DFT results

At the DFT-PBEsol level, HgZn4S5 (I-4) shows a cell volume per atom of 20.3 Å^3/atom.